Computed values

LuAt3 (Cmcm) by HSE06+D3(BJ) -> computed direct gap Eg,dir 2.763 eV
Ca2PtSe (No. 166) by WC -> computed direct gap Eg,dir 0.950 eV